Calculations on triclinic CuPbAsO$_{4}$ in #2 (ε$_{biax}$ = -0.75% in the (001) plane) with DFT (PBEsol) yield a min. optical phonon freq. at Γ (imag. as negative) of 51.24 cm⁻¹, a mean clamped-ion dielectric constant of 4.852 and a direction-averaged n(0) of 2.203.